Calculations on neutral O in an interstitial position (O_i) in orthorhombic Ge2 Pd1 Pt1 (space group Pmn2_1) (32 atoms per supercell, pure elements as reference) with SevenNet-0 (machine-learned potential) yield a formation energy E_f of -0.04 eV. With DFT (PBEsol), we obtain for Ga3PAs2 (space group Imm2) a calculated minimum direct band gap of 0.852 eV. Calculations on trigonal Au3 Rb1 Se2 (space group P-3m1) with DFT (PBEsol) yield a calculated widest band gap in the vicinity of the Fermi level of 1.107 eV and a calculated highest occupied to lowest unoccupied eigenvalue gap of 1.107 eV. Calculations on 2H-CdI2 with PBE+D3(BJ) yield a hole effective mass mh* harmonically averaged over directions of 0.675 mₑ. Calculations on a substitutional Ni impurity at the Co site (Ni_Co) (6-fold site) in tetragonal Co9 S8 (space group I4/mmm) (1 out of 18) with DFT (LDA) yield an electronic DOS in a window of about ±0.4 eV centered on the Fermi energy of 0.461 states/eV per atom. Calculations on a 2D sheet of monoclinic S4 Sn1 Zr1 (space group P2/m) (2-layer-thick film) with r²SCAN+D3(BJ) yield an average nearest-neighbor distance ⟨dNN⟩ of 2.554 Å, a vertical height h between the lowest and highest atoms of 8.843 Å and a mean spacing of neighbouring layers of 5.926 Å. With AM05, we obtain for a neutral N antisite on the C site (N_C) in cubic C1 Hf4 N3 (space group Pm-3m) (32 atoms per supercell, pure elements as reference) (remark: doubtful: it includes the strain energy of another functional's geometry) a formation energy E_f of -1.68 eV. With DFT (PBE), we obtain for the (11-20) surface of TaSiC2 (space group P3m1) (6.4 Å film) an average nearest-neighbor distance ⟨dNN⟩ of 1.901 Å, an extent of the slab's atomic coordinates along the surface normal of 4.973 Å and a shortest interatomic distance of 1.810 Å. With HSE06@PBE, we obtain for NaAlI4 (space group Pnma) a calculated widest band gap in the vicinity of the Fermi level of 4.480 eV and a calculated highest occupied to lowest unoccupied eigenvalue gap of 4.480 eV. Calculations on monoclinic Mg4 O8 Sn1 Zr1 (space group P2/m) with hybrid DFT (HSE06) yield a calculated widest band gap in the vicinity of the Fermi level of 5.277 eV and a calculated highest occupied to lowest unoccupied eigenvalue gap of 5.277 eV. With DFT (PBEsol), we obtain for a neutral Cd vacancy (V_Cd) in cubic Cd1 Cl3 K1 (space group Pm-3m) (cell size N_atoms = 40) a mean outward relaxation of the nearest neighbours around the defect of 0.096 Å and a maximum host-atom displacement Δr_max of 0.321 Å. Calculations on monoclinic Au1 Cu2 Sn3 (space group C2/m) with PET-OMAD-S (machine-learned potential) yield a V/N of 19.6 A^3/atom. Calculations on the (110) surface of rock-salt NbC (space group Fm-3m) (14.3 Å film) with MEAM (force field) yield a surface energy σ of 2.66 J m-2. Experiment gives NbC (Fm-3m) a mean surface energy of 2.35 J/m². With MACE-MPA-0 (machine-learned potential), we obtain for rhombohedral Al2 Ga1 In1 O6 (space group R3) a ΔEf of -2.46 eV atom⁻¹. With DFT (PBEsol), we obtain for the (11-20) surface of CoNiSi4 (space group R-3m) (5.7 Å film) an average nearest-neighbor distance ⟨dNN⟩ of 2.296 Å, an extent of the slab's atomic coordinates along the surface normal of 3.833 Å and a shortest interatomic distance of 2.280 Å. Calculations on the (110) surface of TaCo2Al (space group P4/mmm) (3.9 Å film) with DFT (PBEsol) yield a surface energy σ of 2.40 J m-2. Calculations on tetragonal B1 La1 N1 Ni1 (space group P4/nmm) with DFT (LDA) yield an electronic DOS in a window of about ±0.2 eV centered on the Fermi energy of 0.424 states/eV per atom. Calculations on the (100) orthorhombic ordered In0.8Ga0.2P surface (space group Imm2) (t_film = 4.1 Å) with DFT (PBEsol) yield an average nearest-neighbor distance ⟨dNN⟩ of 2.411 Å, an extent of the slab's atomic coordinates along the surface normal of 2.683 Å and a shortest interatomic distance of 2.289 Å. Calculations on the (110) monoclinic Au1 Co1 Sb4 surface (space group P2/m) (t_film = 12.7 Å) with DFT (PBEsol) yield a work function φ of 4.67 eV. Calculations on orthorhombic Al6 As4 P1 Sb1 (space group C222) with PET-MAD-S 1.6+D3(BJ) (machine-learned potential) yield a ΔEf of -0.53 eV atom⁻¹. Calculations on In3GaO6 (space group R3) with DFT (PBEsol) yield a ΔEf of -1.72 eV atom⁻¹. With DFT (PBEsol), we obtain for the (010) orthorhombic Cd2SnO4 surface (t_film = 14.9 Å) an average nearest-neighbor distance ⟨dNN⟩ of 2.112 Å, an extent of the slab's atomic coordinates along the surface normal of 13.64 Å and a shortest interatomic distance of 2.048 Å. With PW91, we obtain for the (11-20) In1 N1 surface (t_film = 5.3 Å) an ionization potential (IP) of 5.24 eV. Calculations on a 2D sheet of monoclinic S7 Se1 Sn3 Ti1 (space group Cm) (2-layer-thick film) with DFT (LDA) (remark: doubtful) yield an ionization potential (IP) of 6.66 eV. With PW91, we obtain for the (110) surface of ZrTiO4 (space group C2/m) (10.9 Å film) an ionization potential (IP) of 7.04 eV. Calculations on the (100) tetragonal Mo1 N1 Ta1 surface (space group P4/nmm) (t_film = 6.2 Å) with DFT (PBE) yield an average nearest-neighbor distance ⟨dNN⟩ of 2.102 Å, an extent of the slab's atomic coordinates along the surface normal of 4.648 Å and a shortest interatomic distance of 2.009 Å. Calculations on trigonal S8 Sn1 Ti3 (space group P-3m1) with PBE+D3(BJ) yield an a-axis length of 6.942 Å, a lattice constant c of 5.544 Å, a mass per unit volume of 3.723 g/cc, an average nearest-neighbor distance ⟨dNN⟩ of 2.441 Å and a mean spacing of neighbouring layers of 5.544 Å. Calculations on the (110) surface of vacancy-ordered double perovskite Cs2PtBr6 (space group Fm-3m) (11.3 Å film) with HSE06@PBE yield an ionization potential (IP) of 7.13 eV. With PET-OMat-S+D3(BJ) (machine-learned potential), we obtain for a neutral Cd vacancy (V_Cd) (next to 2 S and 2 Te) in monoclinic Cd2 S3 Te3 Zn4 (space group Cm) (36 atoms per supercell, pure elements as reference) a formation energy E_f of 1.84 eV. Calculations on TeSe5 (space group P1) with DFT (PBE) (remark: doubtful: it relaxed to a cell whose proportions differ from the given one's by over 8%) yield a ΔEf of 0.00 eV atom⁻¹. With DFT (LDA), we obtain for a neutral N vacancy (V_N) (next to 4 In and 2 Sc) in orthorhombic ordered Sc0.5In0.5N (space group Pmmn) (32 atoms per supercell, pure elements as reference) (remark: doubtful: it includes the strain energy of another functional's geometry) a formation energy E_f of 2.70 eV. With DFT (PBEsol), we obtain for the (11-20) surface of GaAl2Sb3 (space group P3m1) (4.3 Å film) an electron affinity χ of 3.78 eV.